Computed values

We ran rev-vdW-DF2 on splitting of Ru(CH₂CHCHCH₂)(CO)₃* into Ru(CH₂CHCHCH₂)(CO)₂* and CO* on the (0001) face of ruthenium with preadsorbed oxygen at 10.1 × 10¹⁴ cm⁻² (supercell area of 1.59 nm²) (remark: the barrier may be too high, as the path starts above the reactants' lowest state; the saddle has no imaginary mode on a rigid slab) and found that its Ru-O distance in the transition state (breaking bond) is 3.10 Å, its net Bader charge on the adsorbate in the transition state is 0.02 e and its zero-point correction to the forward barrier is -0.03 eV.